First-principles data

formula & system & method & remark & energy of the heaped or upright form less the flat-lying form [eV] \\
\hline
Re_4 on ML 1T-HfS2 & without surface reaction & r²SCAN+rVV10 & this method missed its lab check; rests on an intact structure that is metastable against reacting with the surface; the flat form isn't level & -0.02 \\
a 4-atom Sn cluster on 4H-SiC(0001), with one H on each top Si atom & unreacted with the surface & PBEsol & the same calculation in r2SCAN+rVV10 missed its lab check & 0.11 \\
5-atom cobalt cluster supported on β-Si3N4(10-10) bearing 4.5 NH2 and 4.5 NH per square nanometre & without surface reaction & rev-vdW-DF2 & the same calculation in r2SCAN+rVV10 missed its lab check; may include a change of the surface itself; rests on an intact structure that is metastable against reacting with the surface; the flat form isn't level & -1.12 \\
clean RuO2(110) surface with an adsorbed Fe_4 cluster & without surface reaction & r²SCAN+rVV10 & this method missed its lab check; the slab's magnetism may be an artefact & 1.18 \\
Rh_6 cluster on the bare (0001) surface of hexagonal La2O3 & without surface reaction & rev-vdW-DF2 & the same calculation in r2SCAN+rVV10 missed its lab check & -1.24 \\
clean ZrN(100) surface with an adsorbed Bi_4 cluster & without surface reaction & PBEsol & the same calculation in r2SCAN+rVV10 missed its lab check; the program warned about an electronic state & 0.34 \\
clean GaN(10-10) surface with an adsorbed Zn_4 cluster & without surface reaction & HSE06+D3(BJ)//r²SCAN+rVV10 & the same calculation in r2SCAN+rVV10 missed its lab check & 0.93 \\
a 6-atom Mg cluster on Ru(0001) & unreacted with the surface & PBEsol & the same calculation in r2SCAN+rVV10 missed its lab check & 1.09 \\
a 3-atom Ru cluster on Si(111), with one CH3 on each top Si atom & unreacted with the surface & r²SCAN+rVV10 & this method missed its lab check; may include a change of the surface itself; an atom lies within the surface; the lowest form lies wholly beneath the top layer; the two forms lie at unlike depths, so it's no preference of shape; the flat form isn't level & 9.08 \\
3-atom bismuth cluster on the bare (110) surface of rutile TiO2 & without surface reaction & PBEsol & the same calculation in r2SCAN+rVV10 missed its lab check; depends on the slab's thickness & 1.09 \\
2-atom Mn cluster on hydroxylated monoclinic HfO2(-111), with 2.3 terminal OH and 2.3 bridging OH per nm² & without surface reaction & r²SCAN+rVV10 & this method missed its lab check; may include a change of the surface itself; its magnetic state differs between methods & 2.10 \\
6-atom Nb cluster supported on α-cristobalite SiO2(101) with a single-silanol density of 4.9 nm⁻² & without surface reaction & HSE06+D3(BJ)//r²SCAN+rVV10 & the same calculation in r2SCAN+rVV10 missed its lab check; rests on an intact structure that is metastable against reacting with the surface; the program warned about an electronic state; the flat form isn't level & -2.80 \\
a 5-atom Ag cluster on Rh(111) & unreacted with the surface & r²SCAN+rVV10 & this method missed its lab check; the slab's magnetism may be an artefact & 0.79 \\
Sb_5 on ML 1T-PtSe2 & without surface reaction & r²SCAN+rVV10 & this method missed its lab check; the flat form isn't level & -1.01 \\